Simulation summary

r2SCAN meta-GGA run on Ti2Fe2CoRhGa2 [P-4m2] finished: Rh 4d electron count per atom (filled states) = 8.3, occupied Rh 4d band center relative to the Fermi level = -3.67 eV, Ga 4s electron count per atom (filled states) = 1.2, occupied Ga 4s band center relative to the Fermi level = -7.87 eV, Ga 4p electron count per atom (filled states) = 2.6, occupied Ga 4p band center relative to the Fermi level = -3.84 eV
r2SCAN meta-GGA run on orthorhombic Bi4Ti3O12 [Aea2] finished: Bi 6s electron count per atom (filled states) = 1.8, barycentre of the filled part of the Bi 6s band referenced to the valence band edge Ev = -8.20 eV, Bi 6p electron count per atom (filled states) = 1.3, barycentre of the filled part of the Bi 6p band referenced to the valence band edge Ev = -3.56 eV, Ti 3d electron count per atom (filled states) = 2.0, barycentre of the filled part of the Ti 3d band referenced to the valence band edge Ev = -3.19 eV
r2SCAN meta-GGA run on ordered RbIn0.5Ga0.5F3 [R-3] finished: Rb 4p electron count per atom (filled states) = 6.0, barycentre of the filled part of the Rb 4p band referenced to the valence band edge Ev = -9.88 eV, In 5s electron count per atom (filled states) = 1.8, barycentre of the filled part of the In 5s band referenced to the valence band edge Ev = -1.30 eV, In 5p electron count per atom (filled states) = 0.5, barycentre of the filled part of the In 5p band referenced to the valence band edge Ev = -4.89 eV
r2SCAN meta-GGA run on fcc Pr finished: Pr 5d electron count per atom (filled states) = 2.2, occupied Pr 5d band center relative to the Fermi level = -0.86 eV
r2SCAN meta-GGA run on Ti2Pd9Bi intermetallic [P4/mmm] finished: Bi 6p electron count per atom (filled states) = 3.1, occupied Bi 6p band center relative to the Fermi level = -4.47 eV
r2SCAN meta-GGA run on Na2PbUO6 (sodium lead uranium oxide) [R3] finished: U 5f electron count per atom (filled states) = 2.5, barycentre of the filled part of the U 5f band referenced to the valence band edge Ev = -1.87 eV, O 2p electron count per atom (filled states) = 4.7, barycentre of the filled part of the O 2p band referenced to the valence band edge Ev = -1.90 eV
r2SCAN meta-GGA run on TlMnVSe3 (thallium manganese vanadium selenide) [Cmcm] finished: Tl 6s electron count per atom (filled states) = 1.9, occupied Tl 6s band center relative to the Fermi level = -5.06 eV, Tl 6p electron count per atom (filled states) = 1.0, Mn 3d electron count per atom (filled states) = 5.4, occupied Mn 3d band center relative to the Fermi level = -2.91 eV, V 3d electron count per atom (filled states) = 3.7
r2SCAN meta-GGA run on BaCuZn [C2/m] finished: Ba 5p electron count per atom (filled states) = 6.0, occupied Ba 5p band center relative to the Fermi level = -14.07 eV, Cu 3d electron count per atom (filled states) = 9.8, occupied Cu 3d band center relative to the Fermi level = -2.98 eV, Zn 3d electron count per atom (filled states) = 10, occupied Zn 3d band center relative to the Fermi level = -7.34 eV